* monolayer GeSe in the SnS structure, +2% uniaxial armchair strain, no in-plane Poisson relaxation, optimization started from the polar phase: LDA (remark: not checked against measurements) 2D stress along the armchair axis (positive if tensile) 0.65 N/m, 2D stress along the zigzag axis (positive if tensile) 0.49 N/m